| crystal | method | remark | n(1550 nm) |
|---|---|---|---|
| amorphous Ge₃₅Sb₁₄Se₅₁ | r2SCAN with HSE06's shift | a learned potential made the glass | 3.475 |